Computed values

| Crystal | Space group | System | Functional | Remark | Result | measured |
|---|---|---|---|---|---|---|
| Cu5Sn | C2 | - | HSE06 hybrid DFT | - | density of states within about 0.2 eV of the Fermi level 0.216 states/eV per atom | - |
| 3R-TaS₂ | R3m | +1% biaxial strain in the (0001) plane | r²SCAN+D3(BJ) | - | density of states within about 0.2 eV of the Fermi level 0.774 states/eV per atom; mean Fermi velocity 2.593 10⁵ m/s; energy relative to the unstrained cell 3.346 meV/atom; mean in-plane stress, positive in tension 2.707 GPa | - |
| hexagonal WAl | P6̄m2 | - | DFT (PBEsol) | - | density of states within about 0.2 eV of the Fermi level 0.603 states/eV per atom; mean Fermi velocity 6.425 10⁵ m/s; shear modulus (Hill average) 47.04 GPa; Young's modulus (Hill average) 131.4 GPa; elastic constant C11 275.5 GPa; elastic constant C12 258.2 GPa | - |
| cubic Hf₃ZrO | Pm3̄m | - | WC+SOC | - | density of states within about 0.2 eV of the Fermi level 0.727 states/eV per atom | - |
| rocksalt TiN | Fm3̄m | - | AM05 | - | density of states within about 0.2 eV of the Fermi level 0.402 states/eV per atom; mean Fermi velocity 7.292 10⁵ m/s; Drude plasma energy (mean over directions) 7.912 eV; resistivity times mean free path, ρλ (mean over directions) 5.957 10⁻¹⁶ Ω m² | plasma energy = 7 eV |
| TiMoCN | P4mm | on the lattice of TiNbCN | HSEsol+SOC | - | density of states within about 0.2 eV of the Fermi level 0.425 states/eV per atom | - |
| cubic CdY₃C | Pm3̄m | on the lattice of MgY3C | r²SCAN-L | doubtful: the average over energy may be far from the value at the Fermi level itself, and can even change the other way | density of states within about 0.2 eV of the Fermi level 1.360 states/eV per atom | - |
| tetragonal TaO | P4/nmm | - | optPBE-vdW | - | density of states within about 0.2 eV of the Fermi level 0.659 states/eV per atom; mean Fermi velocity 3.727 10⁵ m/s | - |
| tetragonal Ni₂PdZn₃ | P4/mmm | on the lattice of Rh2PdZn3 | r2SCAN meta-GGA | - | density of states within about 0.2 eV of the Fermi level 0.526 states/eV per atom; Drude plasma energy (mean over directions) 5.597 eV; Drude plasma energy (in the basal plane) 5.786 eV; Drude plasma energy (along c) 5.200 eV; resistivity times mean free path, ρλ (mean over directions) 9.155 10⁻¹⁶ Ω m²; resistivity times mean free path, ρλ (in the basal plane) 8.747 10⁻¹⁶ Ω m² | - |
| orthorhombic WOF₃ | Cmcm | - | MGGAC | - | density of states within about 0.2 eV of the Fermi level 0.721 states/eV per atom | - |
| Ca2Rh3As | R-3m | -0.5% biaxial strain in the (0001) plane | r2SCAN meta-GGA | - | density of states within about 0.2 eV of the Fermi level 0.476 states/eV per atom; energy relative to the unstrained cell 0.586 meV/atom; mean in-plane stress, positive in tension -1.132 GPa | - |
| MgRuGa | Cmcm | - | WC | - | density of states within about 0.2 eV of the Fermi level 0.473 states/eV per atom | - |
| orthorhombic Y₂Si₃ | Imm2 | - | DFT-LDA | - | density of states within about 0.2 eV of the Fermi level 0.329 states/eV per atom | - |
| orthorhombic MnAl | Cmcm | - | DFT-LDA | - | density of states within about 0.2 eV of the Fermi level 0.569 states/eV per atom; mean Fermi velocity 3.648 10⁵ m/s; spin polarisation near the Fermi level -15.77 %; largest spin moment on one atom 2.523 μB | MnAl (τ, P4/mmm): ordered moment = 1.94 μB (for Mn) |
| monoclinic BaAu₂Bi₂ | P2₁/m | on the lattice of BaAu2Sb2 | DFT (PBEsol) | - | density of states within about 0.2 eV of the Fermi level 0.318 states/eV per atom | - |
| Sc4C2SbTe | P-6m2 | - | HSE06 hybrid DFT | - | density of states within about 0.2 eV of the Fermi level 0.240 states/eV per atom | - |
| Sc2ZrN3 | Immm | -1.5% uniaxial strain along [010] | DFT-LDA | - | density of states within about 0.2 eV of the Fermi level 0.178 states/eV per atom; energy relative to the unstrained cell 3.993 meV/atom; uniaxial stress, positive in tension -7.940 GPa | - |
| tetragonal V₅Co | P4/mmm | - | DFT (PBEsol) | - | density of states within about 0.2 eV of the Fermi level 1.072 states/eV per atom; shear modulus (Hill average) 54.31 GPa; Young's modulus (Hill average) 150.2 GPa; elastic constant C11 302.4 GPa; elastic constant C12 190.7 GPa; elastic constant C13 150.7 GPa | - |
| rhombohedral LaAuGa₂ | R3̄m | - | HSE06 hybrid DFT | - | density of states within about 0.2 eV of the Fermi level 0.381 states/eV per atom; mean Fermi velocity 6.950 10⁵ m/s | - |
| hexagonal CaCuGe | P6̄m2 | - | DFT-LDA | doubtful | density of states within about 0.2 eV of the Fermi level 0.354 states/eV per atom; mean Fermi velocity 6.187 10⁵ m/s | - |
| orthorhombic Mo₃Ag₂Cu₃ | Amm2 | on the lattice of Mo3Rh2Cu3 | HSE06 hybrid DFT | - | density of states within about 0.2 eV of the Fermi level 0.396 states/eV per atom | - |
| orthorhombic Y₂RuNiZn | Imm2 | -2% biaxial strain in the (001) plane | HSE06 hybrid DFT | - | density of states within about 0.2 eV of the Fermi level 0.444 states/eV per atom; energy relative to the unstrained cell 8.674 meV/atom; mean in-plane stress, positive in tension -3.612 GPa | - |
| tetragonal In₃AuSb₄ | I4̄2m | - | PBEsol+D3(BJ) | - | density of states within about 0.2 eV of the Fermi level 0.514 states/eV per atom | - |
| tetragonal CaMg₂Cd₂ | I4/mmm | on the lattice of CaMg2Zn2 | HSE06 hybrid DFT | - | density of states within about 0.2 eV of the Fermi level 0.451 states/eV per atom | - |